Calculations on a free-standing 2D crystal of ZnAs2F12 in P-1 (1 layer) with PET-MAD-S 1.6+D3(BJ) (machine-learned potential) yield a ΔEf of -2.34 eV atom⁻¹.

With r2SCAN+SOC, we obtain for Hf2Cu2GeSiBiSb in I212121 (remark: doubtful: it includes the strain energy of another functional's geometry) a ΔEf of -0.21 eV atom⁻¹.

Calculations on SnPb4Se5 in C2/m with LDA (remark: doubtful: it includes the strain energy of another functional's geometry) yield a ΔEf of -0.51 eV atom⁻¹.

With r2SCAN+D3(BJ), we obtain for MoW2TaSe8 in Cm a ΔEf of -0.72 eV atom⁻¹.

With PBEsol, we obtain for Al2In4P2SbAs3 in Pm a ΔEf of -0.23 eV atom⁻¹.

Calculations on MgSi2O5 in Cmcm with MS0 (remark: doubtful: it includes the strain energy of another functional's geometry) yield a ΔEf of -2.74 eV atom⁻¹.

With MS-B86bl, we obtain for SnSr2BaO in P4/mmm a ΔEf of -1.42 eV atom⁻¹.

Calculations on V4TiTaHf2Ge4 in Amm2 with LDA (remark: doubtful: it includes the strain energy of another functional's geometry) yield a ΔEf of -0.59 eV atom⁻¹.

Calculations on Pt10MoTa5 in Immm with PET-OMAD-S (machine-learned potential) yield a ΔEf of -0.61 eV atom⁻¹.

Calculations on Cd4MgSe5 in I-4 with r2SCAN+D3(BJ) (remark: doubtful: it includes the strain energy of another functional's geometry) yield a ΔEf of -0.88 eV atom⁻¹.

With HSE06, we obtain for Pb2SeTe in Imma (remark: doubtful: it includes the strain energy of another functional's geometry) a ΔEf of -0.52 eV atom⁻¹.

Calculations on Cr5Al in P4/mmm with MACE-MPA-0 (machine-learned potential) yield a ΔEf of -0.02 eV atom⁻¹.